PBEsol predicts that PtPd2Al [P4/mmm] has a single-crystal elastic constant C13 of 180.3 GPa, a single-crystal elastic constant C33 of 280.5 GPa, a single-crystal elastic constant C44 of 108.0 GPa, a VRH Poisson's ratio of 0.339, a v_L (polycrystal) of 4.990 km s⁻¹ and a transverse acoustic velocity v_T in polycrystalline form of 2.463 km s⁻¹.
TASK gives NbN [I41md] (+1.2% biaxial strain in the (001) plane) a calculated minimum direct band gap of 0.860 eV.